Computed values

## gaseous Mg(NEtMe)2⁻, doublet, anion of: bis(ethylmethylamido)magnesium
ωB97X-D3(BJ) results
zero-point energy: 5.918 eV

## first intermediate along the aqueous F⁻-mediated breaking of the Si-Si bond in Si(SiH3)(OH)2-SiH3 (model cluster for silicon), 4 further explicit waters, etchant at 1 mol/L, associative path; at this point: adduct
ωB97M-V/SMD//B3LYP-D4 results
WBI of the Si–Si bond to the leaving group: 0.91
charge of the central Si in Knizia's intrinsic atomic orbital scheme: 1.13 e
leaving Si atom charge (IAO): 0.30 e
Si–F Wiberg index for the newly created bond: 0.34